Computed values

CuZnTi4N3 [Cm] by OFR2 => net magnetic moment μ 0.00 μB per atom
Rb2Ti3InBi4 [R-3m, No. 166] by r2SCAN+rVV10 => incompressibility 30 GPa
Li2PtAl [F-43m] by DFT-r2SCAN => D_calc 7.21 g/cc, decomposition energy (negative if stable) -17 meV/atom, cohesive energy (E_coh) 3.83 eV atom⁻¹, Fermi-level density of states 0.33 per eV per atom
pyroxmangite (MnSiO3) by r2SCAN+U (remark: the magnetic order is undecided) => maximum on-site magnetic moment 4.26 Bohr magnetons, magnetization 0.00 T, energy by which FM order is favored over the best competing order -7 meV per magnetic atom
Cs3AsO(001) slab [Cm, No. 8] by DFT-r2SCAN (remark: perhaps lowered by a distortion) => specific surface energy 0.21 J/m²
KGd3S4F2 [P-3m1, No. 164] by PBEsol, at the ground state's structure => predicted Ce³⁺ 5d level position below the host CBM 0.30 eV
Y2Ru3Si [R-3m] by DFT-PBEsol => E_form -0.53 eV atom⁻¹
Cu2HfO4 [I41/a, No. 88] by r2SCAN+U => D_calc 8.70 g/cc, decomposition energy (negative if stable) 41 meV/atom